Relaxed structures from a DFT study of these cases:
- Rh in place of one Mo atom 1.2 Å below the Si-terminated hexagonal MoSi2(10-11) surface
- Rh in place of one Mo atom 1.7 Å below the Si-terminated hexagonal MoSi2(10-11) surface
- Rh in place of one Mo atom 2.4 Å below the Si-terminated hexagonal MoSi2(10-11) surface
- Rh in place of one Mo atom 4.6 Å below the Si-terminated hexagonal MoSi2(10-11) surface

They can include metastable forms, forms that only their symmetry keeps from distorting, and reference structures, such as a clean host or a free molecule. Many lattices were held, and may come from another functional. Learned potentials proposed many of the starting structures, and made any amorphous part.

A slab (17 Mo, 1 Rh and 40 Si atoms), relaxed in rev-vdW-DF2 with the first 18 atoms held:
58
Lattice="8.0505 0 0 -2.6412 8.8361 0 0 0 23.8" pbc="T T F"
Si 4.406 2.539 5.5
Si 6.859 3.272 5.518
Si 3.085 6.957 5.5
Si 5.538 7.69 5.518
Si 1.932 0.578 6.096
Si 0.611 4.996 6.096
Mo 4.406 0.114 6.648
Si 6.879 0.835 6.639
Mo 3.085 4.532 6.648
Si 5.559 5.253 6.639
Mo 0.622 2.592 7.217
Mo -0.699 7.01 7.217
Si 3.085 2.107 7.795
Mo 5.548 2.862 7.786
Si 1.764 6.525 7.795
Mo 4.228 7.28 7.786
Si 0.632 0.189 8.338
Si -0.689 4.607 8.338
Si 5.501 0.475 8.889
Si 1.751 4.176 8.875
Si 4.185 4.898 8.893
Si 0.431 8.588 8.871
Si 7.314 2.182 9.494
Si 5.993 6.6 9.5
Si 4.219 2.448 10.033
Si 2.89 6.858 10.044
Mo 1.737 1.716 10.086
Mo 0.413 6.137 10.075
Mo 5.99 4.214 10.616
Mo 4.66 8.625 10.593
Mo 4.193 0.046 11.184
Si 0.407 3.711 11.207
Mo 2.873 4.463 11.206
Si -0.912 8.13 11.205
Si 5.964 1.791 11.731
Si 4.656 6.212 11.75
Si 0.334 1.323 12.293
Si 2.886 2.108 12.337
Si -0.965 5.769 12.343
Si 1.522 6.516 12.38
Si 4.636 3.847 13.042
Si 3.294 8.249 13.017
Mo -0.95 3.303 13.385
Mo -2.289 7.778 13.379
Si 1.501 4.094 13.492
Si 0.182 8.469 13.498
Mo 4.6 1.395 14.051
Mo 3.331 5.808 14.101
Rh 1.468 1.691 14.409
Mo 0.152 6.067 14.543
Si 7.105 0.977 14.746
Si 5.811 5.315 14.864
Si 3.244 3.363 15.199
Si 1.918 7.816 15.19
Si 0.171 3.589 15.749
Si 4.522 7.6 15.746
Si -1.163 7.965 15.748
Si 5.851 3.017 15.779

A slab (17 Mo, 1 Rh and 40 Si atoms), relaxed in rev-vdW-DF2 with the first 18 atoms held:
58
Lattice="8.0505 0 0 -2.6412 8.8361 0 0 0 23.8" pbc="T T F"
Si 4.406 2.539 5.5
Si 6.859 3.272 5.518
Si 3.085 6.957 5.5
Si 5.538 7.69 5.518
Si 1.932 0.578 6.096
Si 0.611 4.996 6.096
Mo 4.406 0.114 6.648
Si 6.879 0.835 6.639
Mo 3.085 4.532 6.648
Si 5.559 5.253 6.639
Mo 0.622 2.592 7.217
Mo -0.699 7.01 7.217
Si 3.085 2.107 7.795
Mo 5.548 2.862 7.786
Si 1.764 6.525 7.795
Mo 4.228 7.28 7.786
Si 0.632 0.189 8.338
Si -0.689 4.607 8.338
Si 5.5 0.479 8.893
Si 1.746 4.174 8.875
Si 4.176 4.894 8.892
Si 0.427 8.592 8.875
Si 7.316 2.188 9.503
Si 5.994 6.606 9.494
Si 4.206 2.447 10.044
Si 2.88 6.862 10.045
Mo 1.734 1.716 10.085
Mo 0.401 6.136 10.065
Mo 5.98 4.212 10.604
Mo 4.664 8.633 10.612
Mo 4.19 0.035 11.179
Si 0.398 3.711 11.234
Mo 2.856 4.459 11.175
Si -0.918 8.125 11.232
Si 5.967 1.791 11.734
Si 4.665 6.207 11.694
Si 0.352 1.353 12.351
Si 2.819 2.106 12.399
Si -0.986 5.754 12.364
Si 1.452 6.512 12.362
Si 4.594 3.853 13.043
Si 3.315 8.255 12.965
Mo 7.041 3.345 13.388
Mo -2.304 7.727 13.399
Si 1.519 4.07 13.567
Si 0.191 8.48 13.557
Rh 3.296 5.861 13.823
Mo 4.667 1.361 14.03
Mo 1.438 1.678 14.579
Mo 0.187 6.084 14.554
Si 7.098 0.921 14.75
Si 5.862 5.396 14.967
Si 2.033 7.757 15.203
Si 3.354 3.204 15.29
Si 0.124 3.658 15.745
Si 4.5 7.274 15.731
Si -1.131 8.071 15.74
Si 5.807 3.053 15.791

A slab (17 Mo, 1 Rh and 40 Si atoms), relaxed in rev-vdW-DF2 with the first 18 atoms held:
58
Lattice="8.0505 0 0 -2.6412 8.8361 0 0 0 23.8" pbc="T T F"
Si 4.406 2.539 5.5
Si 6.859 3.272 5.518
Si 3.085 6.957 5.5
Si 5.538 7.69 5.518
Si 1.932 0.578 6.096
Si 0.611 4.996 6.096
Mo 4.406 0.114 6.648
Si 6.879 0.835 6.639
Mo 3.085 4.532 6.648
Si 5.559 5.253 6.639
Mo 0.622 2.592 7.217
Mo -0.699 7.01 7.217
Si 3.085 2.107 7.795
Mo 5.548 2.862 7.786
Si 1.764 6.525 7.795
Mo 4.228 7.28 7.786
Si 0.632 0.189 8.338
Si -0.689 4.607 8.338
Si 5.497 0.472 8.894
Si 1.754 4.179 8.859
Si 4.179 4.893 8.893
Si 0.426 8.589 8.872
Si 7.306 2.178 9.501
Si 5.986 6.602 9.505
Si 4.206 2.437 10.039
Si 2.891 6.861 10.047
Mo 1.725 1.714 10.074
Mo 0.407 6.136 10.068
Mo 5.982 4.198 10.642
Mo 4.659 8.635 10.632
Mo 4.187 0.038 11.188
Si 0.419 3.719 11.155
Mo 2.846 4.461 11.175
Si -0.907 8.117 11.214
Si 5.957 1.78 11.756
Si 4.653 6.182 11.761
Si 0.402 1.314 12.323
Si -0.956 5.78 12.342
Si 2.845 2.11 12.369
Si 1.52 6.507 12.385
Si 4.672 3.843 12.983
Si 3.317 8.266 13.003
Rh -0.883 3.318 13.272
Mo -2.288 7.735 13.395
Si 1.555 4.082 13.528
Si 0.2 8.496 13.519
Mo 4.689 1.41 14.045
Mo 3.379 5.791 14.023
Mo 1.472 1.675 14.516
Mo 0.156 6.05 14.539
Si 7.148 0.807 14.831
Si 5.767 5.582 15.038
Si 1.969 7.741 15.148
Si 3.302 3.386 15.165
Si 5.903 3.136 15.588
Si 0.196 3.637 15.666
Si -1.128 8.021 15.74
Si 4.474 7.469 15.864

A slab (17 Mo, 1 Rh and 40 Si atoms), relaxed in rev-vdW-DF2 with the first 18 atoms held:
58
Lattice="8.0505 0 0 -2.6412 8.8361 0 0 0 23.8" pbc="T T F"
Si 4.406 2.539 5.5
Si 6.859 3.272 5.518
Si 3.085 6.957 5.5
Si 5.538 7.69 5.518
Si 1.932 0.578 6.096
Si 0.611 4.996 6.096
Mo 4.406 0.114 6.648
Si 6.879 0.835 6.639
Mo 3.085 4.532 6.648
Si 5.559 5.253 6.639
Mo 0.622 2.592 7.217
Mo -0.699 7.01 7.217
Si 3.085 2.107 7.795
Mo 5.548 2.862 7.786
Si 1.764 6.525 7.795
Mo 4.228 7.28 7.786
Si 0.632 0.189 8.338
Si -0.689 4.607 8.338
Si 5.51 0.476 8.885
Si 1.735 4.16 8.865
Si 4.225 4.904 8.86
Si 0.433 8.597 8.866
Si 7.32 2.186 9.496
Si 6.01 6.606 9.501
Si 4.238 2.422 10.022
Si 2.886 6.896 10.027
Mo 1.744 1.748 10.079
Mo 0.442 6.114 10.089
Mo 5.967 4.226 10.608
Mo 4.668 8.624 10.61
Rh 2.913 4.463 11.1
Mo 4.202 0.053 11.176
Si 0.424 3.748 11.188
Si -0.899 8.137 11.224
Si 5.985 1.807 11.741
Si 4.661 6.194 11.767
Si 0.378 1.361 12.324
Si -0.933 5.778 12.344
Si 2.825 2.095 12.373
Si 1.495 6.577 12.415
Si 4.697 3.874 13.002
Si 3.328 8.269 13.007
Mo -0.91 3.364 13.358
Mo -2.278 7.767 13.381
Si 0.2 8.512 13.552
Si 1.497 4.1 13.658
Mo 4.669 1.43 14.004
Mo 3.353 5.81 13.995
Mo 1.484 1.682 14.535
Mo 0.161 6.115 14.569
Si 7.136 0.944 14.781
Si 5.817 5.414 14.829
Si 3.341 3.362 15.139
Si 1.996 7.801 15.168
Si 5.867 3.106 15.706
Si 0.158 3.629 15.786
Si 4.521 7.499 15.754
Si -1.165 8.064 15.756
